Calculations on the band of the symmetric Si-O stretch of O bonded to two Si (mixed with the Si-C stretch of CH2 bonded to C and Si; the lower in wavenumber of 2 such; one mode per cell) at the reacting site after the step O-H* + O-Si(nPr)Cl2* → (O)2Si(nPr)Cl* + HCl (earlier: Si(nPr)Cl3 binds at O-H and loses Cl as HCl) on amorphous SiO₂ with a surface OH density of 4.1 nm⁻² (slab model with a cell area of 1.5 nm²) with PBEsol (remark: one small patch, and a learned potential made the glass; the product may have lower forms) yield a mean length of the stretching bonds of 1.658 Å.

With rev-vdW-DF2, we obtain for the band of the symmetric C-H stretch of CH2 bonded to two C (one mode per cell) at the reacting site after the step Si-H* + Ru(EtCp)(dmpd) → Si-Ru(EtCp)* + Hdmpd (dmpd = 2,4-dimethylpentadienyl) on H-passivated Si(100)-2×1 surface made up of H–Si–Si–H dimers (slab model with a cell area of 1.2 nm²) (remark: the product may have lower forms) a mean length of the stretching bonds of 1.109 Å.

With r2SCAN+rVV10, we obtain for the band of the antisymmetric Al-O stretch of O bonded to three Al and Hf (mixed with the symmetric Hf-O stretch of O bonded to three Al and Hf; Al-O stretch of O bonded to three Al and Hf; the higher in wavenumber of 2 such; one mode per cell) at the reacting site before the step HfCl3* → HfCl2* + Cl* (earlier: HfCl4 dissociates at its bond to Cl) on bare α-Al2O3(0001) (1.4 nm² cell) (remark: other bonds also changed, which the equation doesn't show) a mean length of the stretching bonds of 1.805 Å, a Cartesian force constant between the bond's two atoms (along the bond) of 10.9 eV/Å² and a share of the named motion in the band of 47 %.

With rev-vdW-DF2, we obtain for the band of the symmetric Zn-C stretch of CH3 bonded to two Zn (one mode per cell) at the reacting site after the step AlMe2* → AlMe* + Me* (earlier: AlMe3 monomer dissociates at its bond to Me) on bare amorphous InGaZnO₄ (slab model with a cell area of 1.2 nm²) (remark: one small patch, and a learned potential made the glass; the product may have lower forms) a mean length of the stretching bonds of 2.073 Å.

Calculations on the band of the Ru-Ti stretch of Ti bonded to three Cl and Ru (mixed with the Ti-Cl stretch of Cl bonded to two Ru and Ti; one mode per cell) at the reacting site after the step TiCl4 → TiCl3* + Cl* on bare (0001)-oriented Ru (slab model with a cell area of 1.0 nm²) with rev-vdW-DF2 (remark: the product may have lower forms) yield a mean length of the stretching bonds of 2.203 Å.

Calculations on the band of the Mo-O stretch of O bonded to Ir and Mo (one mode per cell) at the reacting site after the step MoOCl4 → MoOCl3* + Cl* on bare (111)-oriented Ir (slab model with a cell area of 1.0 nm²) with rev-vdW-DF2 (remark: the product may have lower forms) yield a mean length of the stretching bonds of 1.781 Å.

Calculations on the band of the free N-H stretch of hydrogen-bonded NH2 bonded to Si (the higher in wavenumber of 2 such; one mode per cell) at the reacting site before the step N-H* + N-Hf(NH2)3* → (N)2Hf(NH2)2* + NH3 (earlier: HfCl4 binds at N-H and loses Cl as HCl, then NH3 replaces the grafted group's Cl with NH2, releasing HCl (three times)) on β-Si₃N₄(0001) with NH₂ and NH coverages of 6.0 and 6.0 nm⁻² (slab model with a cell area of 1.5 nm²) with r2SCAN+rVV10 yield a mean length of the stretching bonds of 1.011 Å and a Cartesian force constant between the bond's two atoms (along the bond) of 42.0 eV/Å².

With PBEsol, we obtain for the band of the C-C stretch of CH bonded to two C and Mo (mixed with the bend of CH bonded to two C and Mo; bend of CH bonded to two C and two Mo; the 3rd highest in wavenumber of 3 such; one mode per cell) at the reacting site after the step aniline → NHPh* + H* (aniline dissociates at a bond to H) on bare Mo(110) (1.1 nm² cell) (remark: the product may have lower forms) a mean length of the stretching bonds of 1.448 Å.

With rev-vdW-DF2, we obtain for the band of the antisymmetric Hf-O stretch of O bonded to three Hf (mixed with the antisymmetric Hf-O stretch of O bonded to two Hf; the highest in wavenumber of 3 such; one mode per cell) at the reacting site after the step O-H* + (O)2HfCl2* → (O)3HfCl* + HCl (earlier: HfCl4 binds at O-H and loses Cl as HCl, then the grafted group loses Cl as HCl to another O-H; one surface proton had also moved) on hydroxylated (001)-oriented monoclinic HfO₂ surface with 7.6 × 10¹⁴ bridging OH/cm² (slab model with a cell area of 1.1 nm²) (remark: the product may have lower forms) a mean length of the stretching bonds of 2.069 Å.